Calculated properties

Within BLYP, Cs2IrCl2Br4 in I4/mmm, no. 139 is found to have an electronic DOS in a window of about ±0.2 eV centered on the Fermi energy of 0.904 states/eV per atom, a spin polarisation near the Fermi level of -57.88 % and a max. atomic spin moment ms of 0.493 μ_B.
Within r²SCAN, NbCo3 in Fm-3m, no. 225 (at the lattice parameters of NbCu3) is found to have an electronic DOS in a window of about ±0.2 eV centered on the Fermi energy of 1.062 states/eV per atom, an average vF of 2.221 10⁵ m/s, a spin polarisation near the Fermi level of -29.63 % and a max. atomic spin moment ms of 2.028 μ_B.
RuGaO3 in R-3, no. 148 was studied in v2-sregTM, where its electronic DOS in a window of about ±0.2 eV centered on the Fermi energy equals 0.342 states/eV per atom, its spin polarisation near the Fermi level equals -99.66 % and its max. atomic spin moment ms equals 0.865 μ_B.
Within WC, MnCu4ZnInGa in P4/mmm is found to have an electronic DOS in a window of about ±0.2 eV centered on the Fermi energy of 0.349 states/eV per atom, a spin polarisation near the Fermi level of -21.76 % and a max. atomic spin moment ms of 3.353 μ_B.
Within LDA, HfNbS3Te in P3m1, no. 156 (remark: doubtful) is found to have an electronic DOS in a window of about ±0.2 eV centered on the Fermi energy of 0.565 states/eV per atom.
ScIrRu2 in P4/mmm, no. 123 was studied in LDA, where its electronic DOS in a window of about ±0.2 eV centered on the Fermi energy equals 1.128 states/eV per atom and its average vF equals 4.117 10⁵ m/s.
Si5Ge3C2 in Cm, no. 8 (P = 9 GPa) was studied in r²SCAN, where its electronic DOS in a window of about ±0.2 eV centered on the Fermi energy equals 0.062 states/eV per atom.
La2NiAlO6 in R-3, no. 148 was studied in TASK, where its electronic DOS in a window of about ±0.2 eV centered on the Fermi energy equals 0.304 states/eV per atom, its spin polarisation near the Fermi level equals 100 % and its max. atomic spin moment ms equals 0.956 μ_B.
AgAl2Se4 in P-42m, no. 111 was studied in PBEsol, where its electronic DOS in a window of about ±0.2 eV centered on the Fermi energy equals 0.483 states/eV per atom, its shear modulus (VRH average) equals 13.64 GPa, its VRH-averaged elastic modulus E equals 36.67 GPa, its second-order elastic constant C11 equals 56.16 GPa, its second-order elastic constant C12 equals 43.56 GPa and its second-order elastic constant C13 equals 25.80 GPa.
Within N12, WNi8 in I4/mmm, no. 139 (uniaxially strained by +1.2% along [100]) is found to have an electronic DOS in a window of about ±0.2 eV centered on the Fermi energy of 1.128 states/eV per atom, a strain energy of 1.098 meV atom⁻¹ and a tension-positive uniaxial stress of 2.783 GPa.
NiCuPTe2 in Cmc21, no. 36 was studied in PBEsol, where its electronic DOS in a window of about ±0.2 eV centered on the Fermi energy equals 0.468 states/eV per atom.
Within r²SCAN, Hf5Os4Co in P4/mmm, no. 123 ((001) in-plane biaxial strain of -1.5%) (remark: doubtful) is found to have an electronic DOS in a window of about ±0.2 eV centered on the Fermi energy of 0.393 states/eV per atom.